Calculations on ordered Al₀.₅Ga₀.₅S [Cm, #8] with HSE06+D3 (remark: doubtful) yield a m_e* of 0.50 mₑ. With r2SCAN, we obtain for Fe2CoNiB4 [Amm2] a DOS near E_F (about ±0.2 eV) of 0.342 states/eV per atom, a spin polarization near the Fermi level of 26.42 % and a maximum spin magnetic moment on a single atom of 1.274 Bohr magnetons. With HSE06, we obtain for Hf₃C₂N [P3̄m1, #164] a lowest optical phonon frequency at Γ (imaginary shown as negative) of 103.2 1/cm. With HSE06+D3, we obtain for CdN3 [P21/c] (at 4 GPa) an a-axis length of 3.337 Å, a b of 11.52 Å, a lattice parameter c of 6.098 Å, a density of 4.651 g/cc, an average nearest-neighbour interatomic distance of 1.448 Å and a shortest Cd–neighbor distance in the first coordination shell of 2.306 Å.